* La4ScZn5 intermetallic (space group P4/mmm): r²SCAN unscreened plasma energy of free electrons 3.32 eV, least unscreened plasma energy over polarisations 1.88 eV, lowest plasmon 11.95 eV, plasmonic quality −ε1/ε2 at 633 nm 0.27, sunlight absorbed by an opaque piece 37 %, daylight through a 10 nm film 23 %
* Li2RhAl intermetallic (space group F-43m): r²SCAN unscreened plasma energy of free electrons 6.72 eV, lowest plasmon 5.56 eV, plasmonic quality −ε1/ε2 at 633 nm 0.77, sunlight absorbed by an opaque piece 28 %, daylight through a 10 nm film 31 %, mean interband ε2 from 800 to 2500 nm 27